First-principles data

With HSE06, we obtain for oxygen-vacancy–chlorine complex near the interface of an amorphous HfO2 film on amorphous In2O3 (d_int = 1.0 Å (in a-HfO2, from interface #1)) (remark: one site in one model; shallow levels aren't counted; includes a wider rearrangement of the stack) a stable charge state q at E_F = E_V (amorphous In2O3) of 3 e and a most stable charge state when E_F lies at the CBM of a-In2O3 of 1 e.